Calculated properties

Cl5 Rb3 Zn1 (I4/mcm) by r2SCAN+rVV10 -> hole mass (in the ab plane) 6.0 m_e, hole mass (along c) 10 m_e